DFT results

r²SCAN run on La2Rh4Ga3 (Cmce) finished: Rh–Ga nearest-neighbor distance = 2.53 Å, La–Rh nearest-neighbor distance = 2.85 Å
HSE06 run on Rb2LaUTe4 (P2/m) finished: calculated band gap = 1.25 eV
r2SCAN+rVV10 run on Ba7B4Se13 (C2/c) finished: bulk modulus = 33 GPa
r2SCAN+rVV10 run on La4IrPtSe2 (P2/m) finished: resistivity–mean free path product along the worst axis = 26.6 ×10⁻¹⁶ Ω m²
r²SCAN run on Y2ScCSb (P4/mmm) finished: orbital-resolved DOS at EF for Y 4d (eV⁻¹ per Y atom) = 0.79, orbital-resolved DOS at EF for Sc 3d (eV⁻¹ per Sc atom) = 1.18, orbital-resolved DOS at EF for C 2p (eV⁻¹ per C atom) = 0.12, orbital-resolved DOS at EF for Sb 5s (eV⁻¹ per Sb atom) = 0.022, orbital-resolved DOS at EF for Sb 5p (eV⁻¹ per Sb atom) = 0.094
r²SCAN run on CsBeH3 (C2/m) finished: bulk modulus = 13 GPa
r²SCAN run on Ti3Mn2Fe (P4/mmm) finished: magnetic moment per atom = 0.34 μB/atom
r²SCAN run on TiP2 (I4/mcm) finished: bandwidth of hyperbolic dispersion = 0.02 eV, avg. Im ε_inter for λ from 800 to 2500 nm = 13